Computed values

Task: estimate the rev-vdW-DF2 result for *BHI<sub>2</sub> → *BHI + *I over Mo(111) (remark: the saddle is mainly another motion than the bond's breaking; a reactant or product has no intact minimum; further bonds break past the saddle).
Answer: iodine-boron distance in the activated complex (bond being broken) 2.19 Å, modulus of the imaginary harmonic frequency of the transition structure on a rigid slab 88 cm-1, q<sub>ads</sub>(TS), net Bader charge -0.28 e and ZPE difference between transition state and initial state -0.01 eV